First-principles data

With HSE06, we obtain for Fe_Zr in monoclinic ZrO₂ (P2₁/c, no. 14) (charge -1, spin 5/2, about C1 symmetry) a total net spin on iron atoms of 4.31 electrons, a total net spin on oxygen atoms of 0.66 electrons and a total net spin on zirconium atoms of 0.03 electrons.